First-principles data

hexagonal CuTlO2 (copper thallium oxide) (P63/mmc) by LDA (VWN) => calculated band gap 0.0 eV
LiGaSSe, two-dimensional structure, at the lattice parameters of InGaSSe by HSE06 (remark: doubtful) => electron affinity 5.4 eV